First-principles data

LAK on r²SCAN geometries run on amorphous gallium-zinc oxide (2:1 Ga:Zn), O atom (bonded to 2 Ga and 2 Zn at 1.88 to 2.13 Å) (the higher in coupling of 2 such), defect-free, melt-quenched sample 3 (remark: such values missed their lab check; a learned potential made the glass) finished: ¹⁷O quadrupolar coupling constant C_Q = 2.74 MHz
HSE06 on r²SCAN geometries run on amorphous indium-gallium oxide (1:1 In:Ga), O atom (bonded to 1 In and 2 Ga; 3.31 Å from the defect) at an O vacancy (charge +2; the missing O was bonded to 2 In and 1 Ga; nearest metals In at 2.3 Å, In at 2.4 Å, Ga at 3.3 Å, In at 3.4 Å and In at 3.6 Å) (remark: such values missed their lab check; a learned potential made the glass) finished: ¹⁷O quadrupolar coupling constant C_Q = 6.48 MHz
r²SCAN run on amorphous InGaZnO_x (In/Ga/Zn molar ratio 1/3/6), O atom (bonded to 1 In, 1 Ga and 2 Zn; 3.54 Å from the defect) at an O vacancy holding one H (charge -1; as H on metal; the missing O was bonded to 1 In, 1 Ga and 2 Zn; nearest metals Zn at 1.5 Å, Ga at 1.7 Å, Zn at 2.0 Å, In at 2.6 Å and Ga at 3.5 Å) (remark: such values missed their lab check; a learned potential made the glass; metals trap two of the electrons, and in HSE06 such forms are almost never as stable as charge +1) finished: ¹⁷O quadrupolar coupling constant C_Q = 2.97 MHz, η_Q = 0.73
HSE06 on r²SCAN geometries run on amorphous indium-gallium oxide (1:5 In:Ga), O atom (bonded to 2 Ga; to 1 In and 2 Ga without the defect; 2.03 Å from the defect) at an O vacancy (charge +2; the missing O was bonded to 1 In and 2 Ga; nearest metals Ga at 2.1 Å, Ga at 2.3 Å, In at 2.4 Å, Ga at 3.1 Å and Ga at 3.2 Å) (remark: such values missed their lab check; a learned potential made the glass; includes a lasting rearrangement of the glass) finished: ¹⁷O quadrupolar coupling constant C_Q = 4.27 MHz